Simulation summary

[r²SCAN] CoCr2Se4(110) surface (C2/m, No. 12), d_slab = 3.4 Å: electronic DOS in a window of about ±0.2 eV centered on the Fermi energy = 0.281 states/eV per atom, spin polarisation near the Fermi level = 99.99 %, maximum local spin moment = 3.056 Bohr magnetons
[SG4] TaNiB (Cmcm, No. 63): electronic DOS in a window of about ±0.2 eV centered on the Fermi energy = 0.340 states/eV per atom
[GGA-PBEsol] Mg2InN (P63/mmc), (11-20) surface, 6.4 Å film (remark: doubtful: the cells may differ in a second way, such as a distortion that only some of them made, so their differences needn't come from the stated change): electronic DOS in a window of about ±0.2 eV centered on the Fermi energy = 0.260 states/eV per atom
[MS1] BaGeAs, (11-20)-oriented slab, thickness ≈ 9 Å: electronic DOS in a window of about ±0.2 eV centered on the Fermi energy = 0.372 states/eV per atom
[r²SCAN] Mg4Rh5Ge(110) surface (P4/mmm, No. 123), d_slab = 6.5 Å: electronic DOS in a window of about ±0.2 eV centered on the Fermi energy = 0.740 states/eV per atom
[GGA-PBEsol] Ni3Cu (P4/mmm, No. 123): electronic DOS in a window of about ±0.2 eV centered on the Fermi energy = 1.328 states/eV per atom, avg. Fermi velocity vF = 2.307 10⁵ m/s, spin polarisation near the Fermi level = -72.25 %, maximum local spin moment = 0.637 Bohr magnetons
[SCAN+rVV10] CrRh2(0001) surface (P6_3/mmc, No. 194), d_slab = 19.1 Å: electronic DOS in a window of about ±0.2 eV centered on the Fermi energy = 0.712 states/eV per atom
[SG4] Ca6ZnAl(100) surface (I4/mmm, No. 139), d_slab = 13.2 Å (remark: doubtful): electronic DOS in a window of about ±0.2 eV centered on the Fermi energy = 1.000 states/eV per atom
[r²SCAN] Sc3RhCu2(10-10) surface (P-3m1, No. 164), d_slab = 3.9 Å: electronic DOS in a window of about ±0.2 eV centered on the Fermi energy = 0.972 states/eV per atom
[GGA-PBEsol] V3Ga2(100) surface (P4/mbm, No. 127), d_slab = 9.8 Å: electronic DOS in a window of about ±0.2 eV centered on the Fermi energy = 0.933 states/eV per atom
[HSE] WPd4(001) surface (I4/m, No. 87), d_slab = 7.6 Å: electronic DOS in a window of about ±0.2 eV centered on the Fermi energy = 0.580 states/eV per atom
[GGA-PBEsol] ScTa2Ga4, (101)-oriented slab, ≈13-Å-thick layer with the outermost Ga substituted by Zn, indices in the ordered crystal's lattice basis: electronic DOS in a window of about ±0.2 eV centered on the Fermi energy = 0.823 states/eV per atom